compound & symmetry & system & method & remark & result \\
\hline
BaSc8SnSb4Te5 & P2/m & - & DFT-r2SCAN & - & mass density 5.20 g cm⁻³; energy above the convex hull of competing phases 37 meV atom⁻¹; cohesive energy 4.38 eV atom⁻¹; electronic density of states at the Fermi level N(E$_{F}$) 0.19 per eV per atom \\
ordered K$_{0.125}$Na$_{0.875}$ & Fm$\bar{3}$m & - & DFT-r2SCAN & - & mass density 0.99 g cm⁻³; energy above the convex hull of competing phases 26 meV atom⁻¹; cohesive energy 1.03 eV atom⁻¹; electronic density of states at the Fermi level N(E$_{F}$) 0.49 per eV per atom \\
Cs1 Ga5 S6 Se3 Te3 Zn4 & P1 & (010)-oriented surface & r2SCAN+rVV10 & - & surface energy σ 0.51 J/m^2 \\
RbFe(SeO$_{3}$)$_{2}$ & R$\bar{3}$ & - & r2SCAN+U+rVV10 & - & magnetic moment 0.00 μB/atom \\
(111) Lu$_{2}$PtGe$_{6}$ surface & C2/m & - & DFT-r2SCAN & - & surface energy σ 1.09 J/m^2 \\
Ca$_{5}$Zn$_{7}$Mo$_{6}$O$_{30}$ & P1 & - & DFT-HSE06 & - & calculated energy gap 2.96 eV \\
(100) NaCuSe surface & Pnma & - & the study of adsorption in HSE06 (starting from r2SCAN's structures) & - & ΔE$_{ads}$(CO) at the HSE06 level -0.18 eV \\
NiPtSi$_{2}$ & Pmc2$_{1}$ & - & DFT-r2SCAN & - & mass density 9.56 g cm⁻³; energy above the convex hull of competing phases 8 meV atom⁻¹; cohesive energy 5.50 eV atom⁻¹; electronic density of states at the Fermi level N(E$_{F}$) 0.22 per eV per atom \\
Li$_{2}$Hf$_{3}$N$_{4}$ & R$\bar{3}$m & - & DFT-PBEsol & - & mass density 10.65 g cm⁻³; energy above the convex hull of competing phases 25 meV atom⁻¹; electronic density of states at the Fermi level N(E$_{F}$) 0.22 per eV per atom \\
HfNb3O6 & R-3 & (3-1-21) surface & DFT-r2SCAN & - & surface energy σ 1.30 J/m^2 \\
Mg$_{4}$Fe$_{7}$V(SO$_{4}$)$_{8}$F$_{8}$ & P$\bar{1}$ & - & r2SCAN+U & the magnetic order is undecided & maximum local moment m$_{max}$ 3.49 μB; magnetization 0.02 T; energy change from FM to the most stable non-FM ordering -7 meV per magnetic atom \\
In$_{14}$Ga$_{13}$Sn$_{2}$P$_{27}$ & Pm & - & r2SCANh & - & calculated fundamental gap including spin–orbit effects 0.62 eV; mass density 4.57 g cm⁻³; energy above the convex hull of competing phases 62 meV atom⁻¹ \\
La$_{2}$Sc$_{2}$SnSiO & C2/m & - & DFT-r2SCAN & - & magnetic moment 0.24 μB/atom \\
Sr$_{2}$CaNiCu$_{2}$ & Cmcm & - & DFT-r2SCAN & - & bulk modulus K 32 GPa \\
Pt$_{2}$SbTe$_{3}$ & P$\bar{3}$m1 & - & DFT (LDA) & - & rigidity modulus 39 GPa; elastic modulus (E) 101 GPa \\
Ca$_{2}$PbZrO$_{6}$ & P2$_{1}$/c & - & DFT-r2SCAN & - & calculated energy gap 1.95 eV \\
MgAl$_{2}$O$_{4}$ spinel & Fd$\bar{3}$m & ion: Li, by: interstitial, directions: 1 & HSE06 (on a learned potential's structures, which DFT didn't relax again where its forces were small, with any size correction from that potential's own relaxations, and in HSE06's lattice) & - & lowest barrier to long-range interstitial Li migration with the HSE06 hybrid functional 0.68 eV \\
Sr$_{2}$Ca$_{3}$PbS$_{6}$ & C2/m & - & DFT-HSE06 & - & calculated energy gap 3.33 eV \\
SrCaZr$_{10}$Bi$_{2}$N$_{5}$ & Imm2 & - & DFT-r2SCAN & - & magnetic moment 0.00 μB/atom \\
Sn$_{2}$O$_{3}$ & R$\bar{3}$ & - & r2SCAN+rVV10 & - & calculated energy gap 2.65 eV \\
Li$_{4}$Zn$_{2}$GaSbS$_{8}$ & C2 & - & r2SCAN+rVV10 & - & volume 20.5 Å^3/atom \\
Cd2Be3Se4S & P1 & - & r2SCAN+rVV10 & - & volume 20.3 Å^3/atom \\
Mn$_{9}$Cu$_{2}$Al$_{5}$ & R$\bar{3}$m & - & DFT-r2SCAN & - & E$_{form}$ -0.19 eV atom⁻¹ \\
Tc$_{4}$GeAs$_{6}$Te & Pm & - & DFT (LDA) & - & E$_{form}$ -0.16 eV atom⁻¹ \\
(110) HfNi$_{8}$InGa$_{6}$ surface & Pm$\bar{3}$m & - & DFT-r2SCAN & - & r2SCAN molecular adsorption energy of CH$_{4}$ -0.30 eV \\
In$_{2}$Ga$_{4}$O$_{9}$ & P$\bar{3}$c1 & - & DFT-r2SCAN & - & E$_{form}$ -1.95 eV atom⁻¹ \\
TiMoGa$_{2}$Ge$_{2}$ & P$\bar{1}$ & - & DFT-r2SCAN & - & mass density 7.69 g cm⁻³; cohesive energy 4.23 eV atom⁻¹; electronic density of states at the Fermi level N(E$_{F}$) 0.417 per eV per atom \\
Ag8Ta7PoF48 & Cmmm & - & DFT-r2SCAN & - & E$_{form}$ -2.84 eV atom⁻¹ \\
KSr$_{2}$NClF & P3m1 & - & DFT-r2SCAN & - & volume 21.8 Å^3/atom \\
SrAu$_{2}$TiO$_{4}$ & C2/c & - & the study of doping limits (r2SCAN, against HSE06's band edges) & - & n-type dopability limit below the conduction-band minimum (CBM) 2.34 eV \\
LiHF2 & R-3m & - & GW (G0W0@r2SCAN) & - & calculated energy gap 13.90 eV \\
Mg$_{3}$Be$_{12}$Sc$_{2}$N$_{12}$ & P$\bar{3}$1m & neutral $\mathrm{V_{N}}$ defect & DFT-r2SCAN & - & net moment change per monovacancy (ΔM$_{vac}$) 0.00 μB \\